Simulation summary

Crystal  Space group  Functional  Result
monoclinic YNiO3 perovskite  -  r2SCAN+U  density 6.13 g/cm^3; energy relative to competing phases -20 meV atom⁻¹
tetragonal LiLu2AgTe4  P-4  r2SCAN+rVV10  density 7.16 g/cm^3; energy relative to competing phases 34 meV atom⁻¹; E_coh 4.19 eV atom⁻¹
Ba4Nb14O23  Cmmm  r²SCAN  density 6.83 g/cm^3; energy relative to competing phases -2 meV atom⁻¹; E_coh 6.74 eV atom⁻¹; N(E_F) 0.24 per eV per atom
K2Mg(O2)2  I-42d  r²SCAN  density 2.70 g/cm^3; energy relative to competing phases 166 meV atom⁻¹; E_coh 3.54 eV atom⁻¹
monoclinic La2Cu2O5  Pm  r2SCAN+U  density 5.52 g/cm^3; energy relative to competing phases 91 meV atom⁻¹
orthorhombic Pt2AgAu3  Amm2  r²SCAN  density 18.04 g/cm^3; energy relative to competing phases 65 meV atom⁻¹; E_coh 4.06 eV atom⁻¹; N(E_F) 0.30 per eV per atom
trigonal Bi2ScZr4N4  P-3m1  r²SCAN  density 8.13 g/cm^3; energy relative to competing phases 56 meV atom⁻¹; E_coh 6.10 eV atom⁻¹; N(E_F) 0.35 per eV per atom
tetragonal HfZrGe2SbTe  P4/nmm  r2SCAN+rVV10  density 8.74 g/cm^3; E_coh 5.08 eV atom⁻¹; N(E_F) 0.214 per eV per atom
monoclinic RbCa2Ta3O10  P21/c  r²SCAN  density 6.45 g/cm^3; energy relative to competing phases -2 meV atom⁻¹; E_coh 6.76 eV atom⁻¹
Cs3Ba7N  P4/mbm  r2SCAN+rVV10  density 3.16 g/cm^3; E_coh 2.07 eV atom⁻¹
Ta12C11Sb  P-3m1  r²SCAN  density 14.12 g/cm^3; energy relative to competing phases 41 meV atom⁻¹; E_coh 8.21 eV atom⁻¹; N(E_F) 0.27 per eV per atom
ScInGa2N4  Pc  r²SCAN  density 5.65 g/cm^3; energy relative to competing phases 106 meV atom⁻¹; E_coh 4.70 eV atom⁻¹
orthorhombic Sr3BeO4  Pbcm  r2SCAN+rVV10  density 4.82 g/cm^3; energy relative to competing phases 47 meV atom⁻¹; E_coh 5.63 eV atom⁻¹
ScHf8Zr12Nb6N27  Fm-3m  r²SCAN  density 9.29 g/cm^3; energy relative to competing phases 78 meV atom⁻¹; E_coh 7.16 eV atom⁻¹; N(E_F) 0.30 per eV per atom
TlCa2W2ReO12  C2/c  r²SCAN  density 6.59 g/cm^3; energy relative to competing phases 22 meV atom⁻¹; E_coh 5.99 eV atom⁻¹
cubic LiTa3O3  Pm-3m  r²SCAN  density 12.68 g/cm^3; energy relative to competing phases 314 meV atom⁻¹; E_coh 6.65 eV atom⁻¹; N(E_F) 0.51 per eV per atom
triclinic Ba9Sn11O30  P1  r²SCAN  density 7.12 g/cm^3; energy relative to competing phases 27 meV atom⁻¹; E_coh 5.15 eV atom⁻¹
monoclinic RhPtB2  C2/m  r²SCAN  density 12.50 g/cm^3; energy relative to competing phases 166 meV atom⁻¹; E_coh 6.01 eV atom⁻¹; N(E_F) 0.46 per eV per atom
monoclinic B37N35  Cm  r²SCAN  density 2.23 g/cm^3; E_coh 6.79 eV atom⁻¹
trigonal NaTa2N3  P-3m1  r²SCAN  density 10.29 g/cm^3; energy relative to competing phases 96 meV atom⁻¹; E_coh 6.33 eV atom⁻¹; N(E_F) 0.15 per eV per atom
trigonal Y2AgGaO5  P31m  r²SCAN  density 5.68 g/cm^3; energy relative to competing phases 27 meV atom⁻¹; E_coh 5.89 eV atom⁻¹
triclinic Ag23Hg(CO4)(AsO4)7  P1  r²SCAN  density 6.81 g/cm^3; energy relative to competing phases 30 meV atom⁻¹; E_coh 3.62 eV atom⁻¹
In2Ge2O7  Fd-3m  r²SCAN  density 7.00 g/cm^3; energy relative to competing phases -8 meV atom⁻¹; E_coh 4.79 eV atom⁻¹
Ru2TlP2  I4/mmm  r²SCAN  density 7.48 g/cm^3; energy relative to competing phases 93 meV atom⁻¹; E_coh 4.70 eV atom⁻¹; N(E_F) 0.41 per eV per atom